- bare (111)-oriented copper surface, surface Cu atom (bonded to 11 Cu, and to Al of the adsorbate; 2.0 Å below the adsorbate-free surface's top heavy atom; one of 3 alike) beside the adsorbed product of the step AlMe* → Al* + Me* (earlier: AlMe3 monomer dissociates at its bond to Me, then the fragment gives Me to the face), coverage = 1.14/nm2: r2SCAN on r2SCAN+rVV10 geometries (remark: the product may have lower forms) ground-state QTAIM charge of Cu -0.07 e, atoms-in-molecules (AIM) charge on Cu with the core vacancy present and its charge counted 0.47 e